Simulation summary

Q: What does r2SCAN give for interstitial W in rutile magnesium fluoride (P42/mnm, #136)?
A: The distance from the W atom to its nearest neighbour, F (charge -2) is 2.30 Å.